{"formula": "Sc4RhGa3", "sg": "No. 123", "xc": "optB88-vdW", "remark": "doubtful: it includes the strain energy of another functional's geometry", "energy of formation [eV per atom]": -0.73}
{"formula": "SrCa6Mg2", "sg": "No. 123", "case": "substitutional cadmium on the calcium site (site 2 of 3), substitution level 1/24", "xc": "r2SCAN+SOC", "density of states within about 0.4 eV of the Fermi level [states/eV per atom]": 0.998}
{"formula": "ScV3Ru4", "sg": "No. 123", "xc": "DFT (PBEsol)", "density of states within about 0.4 eV of the Fermi level [states/eV per atom]": 1.216}
{"formula": "Zr2Co2Sn", "sg": "No. 65", "case": "(100)-oriented surface, 3.9 Å thick film", "xc": "DFT (PBEsol)", "density of states within about 0.2 eV of the Fermi level [states/eV per atom]": 1.015}
{"formula": "ordered Ta0.25Nb0.75Ni3", "sg": "No. 71", "xc": "MACE-MPA-0 (machine-learned potential)", "energy of formation [eV per atom]": -0.30}
{"formula": "Ti2FeCoSb2", "sg": "No. 122", "case": "neutral missing titanium atom, 24-atom supercell, referenced to the pure elements", "xc": "r2SCAN meta-GGA", "remark": "doubtful", "defect formation energy [eV]": 2.76}
{"formula": "Mg2Ta2Ir3", "sg": "No. 166", "case": "substitutional silver on the iridium site (11-fold site), substitution level 1/12", "xc": "r2SCAN meta-GGA", "density of states within about 0.4 eV of the Fermi level [states/eV per atom]": 0.360}
{"formula": "RbBrCl2", "sg": "P63/mmc", "case": "neutral Rb vacancy, 32-atom cell", "xc": "DFT (PBEsol)", "net spin moment of the cell [μB]": 0.945, "largest spin moment on one atom [μB]": 0.050}